When a complex of a Mg substitutional and a Sn substitutional in cubic C in #227 (charge 0, atom: Mg with 9 C at 1.84 to 2.07 Å and 1 Sn at 2.26 Å, part of the defect) is calculated with PBEsol ΔSCF on r2SCAN geometries (remark: such values missed their lab check, which had only other elements; one k-point can split like atoms by about 0.3 eV; the frozen core may make Mg's shifts 10 to 20% too large), the Mg 2p binding energy minus that of magnesium substituting for carbon in charge state -2 is 4.78 eV.